Computed values

Formula; Symmetry; Functional; Remark; ΔE_mix vs. P21/m Ba2HfSe4 and P21/m Sr2HfSe4 [meV atom⁻¹]
ordered Ba0.5Sr1.5HfSe4; Pm; DFT (PBEsol); doubtful: the cell and its end members may not have kept one structure; 8.962